{"compound": "Sr₂SnIrO₆", "space_group": "C2/m", "method": "AM05", "magnetization M [μB/atom]": 0.06}
{"compound": "Mn₃CuAl₄", "space_group": "Pmmm", "system": "+2.4% biaxial strain in the (001) plane, other dimensions held", "method": "MS-B86bl", "magnetization M [μB/atom]": 0.94}
{"compound": "C4H8CuN2O4", "space_group": "P21/c", "system": "at 6 GPa", "method": "PBEsol+SOC", "magnetization M [μB/atom]": 0.05}
{"compound": "VTe", "space_group": "Cmcm", "method": "LDA", "magnetization M [μB/atom]": 0.00}
{"compound": "TaCr₂MnO₈", "space_group": "Cm", "method": "r²SCAN", "magnetization M [μB/atom]": 0.67}
{"compound": "Cu₂FeSnS₄", "space_group": "Fmm2", "method": "HSE06", "magnetization M [μB/atom]": 0.00}
{"compound": "TiW₃Co₈", "space_group": "P-4m2", "method": "HSE06", "magnetization M [μB/atom]": 1.58}
{"compound": "C₁₀H₁₂Br₂CuN₄O₂", "space_group": "P-1", "system": "at 2 GPa", "method": "rVV10", "magnetization M [μB/atom]": 0.03}
{"compound": "NbCu₂CoAl₂", "space_group": "Pmma", "system": "on the lattice of NbRu2CoAl2", "method": "r²SCAN", "magnetization M [μB/atom]": 0.11}
{"compound": "Fe₂Pd₅Ni₃", "space_group": "C2/m", "method": "GGA-PBEsol", "magnetization M [μB/atom]": 0.97}
{"compound": "Co₃Ir₂Si₅", "space_group": "P4/mmm", "method": "GGA-PBEsol", "magnetization M [μB/atom]": 0.07}
{"compound": "FeOBr", "space_group": "P2/c", "method": "HSE06", "magnetization M [μB/atom]": 0.00}
{"compound": "CoPt₄", "space_group": "I4/mmm", "system": "spins alternating (001) planes", "method": "GGA-PBEsol", "magnetization M [μB/atom]": 0.00}
{"compound": "V4Mo3Ni", "space_group": "P4/mmm", "method": "LDA", "magnetization M [μB/atom]": 0.00}
{"compound": "CrAg₃", "space_group": "I4/mmm", "method": "HSE06", "magnetization M [μB/atom]": 0.00}
{"compound": "BaVNiP₂", "space_group": "I-4m2", "method": "LDA", "magnetization M [μB/atom]": 0.16}
{"compound": "Ti₃VO₈", "space_group": "Immm", "system": "+0.75% biaxial strain in the (100) plane", "method": "r²SCAN", "magnetization M [μB/atom]": 0.08}
{"compound": "CrRh₃", "space_group": "Pm-3m", "method": "LAK", "magnetization M [μB/atom]": 0.43}
{"compound": "Fe₁₄CoCd", "space_group": "Cmmm", "method": "r²SCAN", "magnetization M [μB/atom]": 2.45}
{"compound": "TiVHf₂S₈", "space_group": "P-3m1", "method": "LDA", "magnetization M [μB/atom]": 0.08}
{"compound": "LiMnSb", "space_group": "P4/nmm", "method": "r²SCAN", "remark": "not the ground state", "magnetization M [μB/atom]": 1.64}
{"compound": "NbTiCo₁₀", "space_group": "R-3", "method": "BEEF-vdW", "remark": "doubtful", "magnetization M [μB/atom]": 0.97}
{"compound": "Fe₇Ga", "space_group": "I4/mmm", "method": "HSEsol", "magnetization M [μB/atom]": 2.49}
{"compound": "Ru₄Co₃", "space_group": "I4/mmm", "method": "r²SCAN", "magnetization M [μB/atom]": 0.98}